HgCd3As2Br2 [Pmma] was studied in r²SCAN+rVV10, where its As 4p orbital occupancy per atom equals 4.4, its centroid of the occupied As 4p PDOS (E_VBM = 0) equals -1.53 eV, its Br 4p orbital occupancy per atom equals 5.7 and its centroid of the occupied Br 4p PDOS (E_VBM = 0) equals -2.69 eV.

Within r²SCAN+rVV10, Rb3Ba2NpTe6 [C2/m] is found to have a Rb 4p orbital occupancy per atom of 6.0, a centroid of the occupied Rb 4p PDOS (E_VBM = 0) of -10.72 eV, a Ba 5p orbital occupancy per atom of 6.0, a centroid of the occupied Ba 5p PDOS (E_VBM = 0) of -12.53 eV, a Np 6d orbital occupancy per atom of 2.4 and a Np 5f orbital occupancy per atom of 4.0.